Calculated properties

formula & symmetry & case & theory & remark & result \\
\hline
adsorbate-free β-Ga$_{2}$O$_{3}$(010) & - & surface Ga atom (bonded to 4 O; 0.7 Å below the adsorbate-free surface's top heavy atom) beside reacted H2 (split into H (on Ga) and H (on O)), areal coverage of 0.73 per square nanometer & r²SCAN on r²SCAN+rVV10 geometries & the surface is metastable, as it has a lower form; other products may be lower & Bader atomic charge q(Ga) in the electronic ground state 1.86 e; Ga Bader charge (core-hole state, incl. hole charge) 2.22 e \\
wurtzite GaN & P63mc & Ca on Ga's site next to F on N's site, charge -1 & r²SCAN & - & Bader charge of one Ga atom 2.2 Å from the defect center 1.39 e; q$_{Bader}$(Ga) for one atom 2.5 Å from the defect center (lower of 2 distinct values at this distance) 0.82 e; partial charge q from Bader analysis of one Ga atom 2.5 Å away from the defect center, the higher in signed value of 2 types there 1.66 e; Bader charge of one N atom 2.6 Å from the defect center -1.65 e; Bader charge of one N atom 2.9 Å from the defect center -1.62 e; q$_{Bader}$(N) for one atom 3.0 Å from the defect center (lower of 2 distinct values at this distance) -1.67 e \\